| crystal | symmetry | theory | remark | result |
|---|---|---|---|---|
| Co9 Hf1 Sc2 | #166 | r²SCAN | - | μ_0M_s 0.88 T; spin polarization at EF -62 % |
| Ga2 In5 Y4 | #10 | r²SCAN | - | Fermi-level density of states 0.51 per eV per atom |
| Cd2 Na3 Np1 S6 | #12 | r²SCAN | - | VB1–VB2 splitting in the spin channel of the VBM 0.11 eV |
| Au3 Ga1 Sn2 | #139 | r²SCAN | - | L* 93; CIE a* -1; yellowness (b*) -1; chroma C* 2 |
| Ga6 Pu1 | #125 | r²SCAN | - | mean imaginary part of the interband dielectric function from 800 to 2500 nm 45 |
| C₁₀H₈CoN₂S₂ | #15 | r2SCAN+rVV10 | - | magnetic moment 0.00 μB per atom |
| Nb1 O3 Sr1 | #63 | r²SCAN | - | λ at the reflectance dip 440 nm; reflectivity at the dip 12 % |
| Mn1 Pu1 Rb1 Se3 | #11 | r2SCAN+rVV10 | - | me*[010] 5.2 m_0 |
| C₄H₉N₉O₅ | #2 | r2SCAN+rVV10 | - | electron density-of-states effective mass 16 m_0; effective density of states in the conduction band at 300 K 1.5e+21 cm⁻³; energy difference between the first and second conduction bands 0.03 eV; effective mass of holes 22 m_0; hole DOS mass mdh 11 m_0; VB effective density of states at 300 K 9.8e+20 cm⁻³ |
| Cs2RbHgCl5 | Cmc21 | r2SCAN+rVV10 | - | first-neighbor distance r(Hg–Cl) 2.56 Å; first-neighbor distance r(Rb–Cl) 3.21 Å; first-neighbor distance r(Cs–Cl) 3.32 Å |
| Nd2Fe2Si2C | C2/m | r²SCAN | 4f moments left out | logarithmic derivative of the magnetic moment with respect to volume 1.74; bulk modulus under hydrostatic loading 88.0 GPa |
| C₃H₈NO₆PZn | #14 | r2SCAN+rVV10 | - | b-axis hole effective mass 11 m_0 |
| Br2 N2 Sr1 | #12 | r2SCAN+rVV10 | - | electron band mass 1.60 m_0 |
| Cs2HfSe3 | Cmcm | r2SCAN+rVV10 | - | calculated energy gap 1.89 eV |
| Br8 Ca2 Pu1 Tl1 | #10 | r2SCAN+rVV10 | - | convex hull distance ΔE_hull 67 meV/atom; E_coh 3.76 eV atom⁻¹; mass per unit volume 4.66 g/cc; spin-orbit-corrected formation energy per atom -1.875 eV atom⁻¹ |
| In3O3(PO4) | R3m | r²SCAN | - | number of 5s electrons per indium atom in filled states 0.5; normalized first moment of the occupied In 5s projected density of states about the VBM -4.61 eV; number of 5p electrons per indium atom in filled states 0.7; normalized first moment of the occupied In 5p projected density of states about the VBM -3.11 eV; number of 3p electrons per phosphorus atom in filled states 1.1; normalized first moment of the occupied P 3p projected density of states about the VBM -4.68 eV |